Calculated properties

Pd<sub>2</sub>Al<sub>3</sub> (space group P-3m1), free-standing (10-10) slab, 0.44 nm thick,, thickness 4 atomic layers, two Al-terminated surfaces, T = 300 K, I ∥ [0001]
functional: PBEsol + non-self-consistent spin-orbit coupling on rescaled r2SCAN geometries
remark: not checked against measurements; very sensitive to the Fermi level
G<sub>ball</sub>/W (ΔE<sub>F</sub> = -0.2 eV): 1.04 G₀/nm
G<sub>ball</sub>/W (ΔE<sub>F</sub> = -0.1 eV): 0.762 G₀/nm
G<sub>ball</sub>/W (ΔE<sub>F</sub> = +0.1 eV): 1.75 G₀/nm
G<sub>ball</sub>/W (ΔE<sub>F</sub> = +0.2 eV): 1.87 G₀/nm

Co (cobalt metal) (space group P6<sub>3</sub>/mmc), free-standing (0001) slab, 2.38 nm thick,, number of atomic layers: 12, T: 300 K, transport axis: [1-100]
functional: r2SCAN on rescaled PBEsol geometries
remark: not checked against measurements
G<sub>ball</sub>/W (ΔE<sub>F</sub> = -0.2 eV): 30.0 G₀/nm
G<sub>ball</sub>/W (ΔE<sub>F</sub> = -0.1 eV): 30.1 G₀/nm
G<sub>ball</sub>/W (ΔE<sub>F</sub> = +0.1 eV): 32.3 G₀/nm
G<sub>ball</sub>/W (ΔE<sub>F</sub> = +0.2 eV): 33.5 G₀/nm

Pt<sub>2</sub>Si (diplatinum silicide) (space group I4/mmm), free-standing (112) slab, 0.41 nm thick,, number of atomic layers: 2, T: 300 K, transport axis: [11-1]
functional: r2SCAN
remark: not checked against measurements
G<sub>ball</sub>/W (ΔE<sub>F</sub> = -0.2 eV): 5.67 G₀/nm
G<sub>ball</sub>/W (ΔE<sub>F</sub> = -0.1 eV): 5.46 G₀/nm
G<sub>ball</sub>/W (ΔE<sub>F</sub> = +0.1 eV): 5.90 G₀/nm
G<sub>ball</sub>/W (ΔE<sub>F</sub> = +0.2 eV): 5.77 G₀/nm

ZrSi<sub>2</sub> (zirconium disilicide) (space group Cmcm), free-standing (001) slab, 0.55 nm thick,, number of atomic layers: 3, T: 300 K, transport axis: [1-10]
functional: PBEsol on rescaled r2SCAN geometries
remark: not checked against measurements
ballistic Landauer conductance per width: 3.61 G₀/nm
ballistic electrical conductance divided by cross-section area: 0.513 ×10¹⁵ S/m²
ratio of ballistic conductance per cross-sectional area to that of the bulk: 2.12
electrical conductivity normalized to the bulk value for the same constant relaxation time: 2.49